Calculated properties

(10-1)-oriented Ni2MnTe3 surface (space group P21/m, monoclinic) | r2SCAN+rVV10 | work function: 4.79 eV
D03-ordered Fe3Co | r²SCAN | density: 8.22 g/cm³ | energy above competing phases: 17 meV/atom | cohesive energy: 4.79 eV/atom | states at Fermi level: 0.32 per eV per atom